We ran r²SCAN molecular dynamics on the recoil ejection of SiH from the surface of Si(111) with one chemisorbed hydrogen atom on every atop site (kick 25° from the outward normal at a random open azimuth to the group SiH as a whole, which has 3 Si-Si bonds to the surface and whose Si lies 1.50 Å below the highest atom, 1.15 nm² cell at 0 K, one trajectory after a recoil of 10.03 eV) and found that its pull-back force on SiH at 7.88 fs is 3.49 eV/Å, its pull-back force on SiH at 15.02 fs is 4.66 eV/Å, its pull-back force on SiH at 24.85 fs is 3.32 eV/Å, its pull-back force on SiH at 37.5 fs is 1.53 eV/Å, its pull-back force on SiH at 52.21 fs is 1.30 eV/Å and its pull-back force on SiH at 71.81 fs is 0.39 eV/Å.